According to a collision-limit estimate on ωB97M-V//PBE0-D3(BJ), the gas-phase reaction SiMe3(NEt2) → SiMe3 + NEt2 (remark: not checked against measurements) has an upper-bound log10 k(p→∞) at 200 °C, with k in s⁻¹ of -24.3, an upper-bound log10 k(p→∞) at 300 °C, with k in s⁻¹ of -16.7 and an upper-bound log10 k(p→∞) at 400 °C, with k in s⁻¹ of -11.3.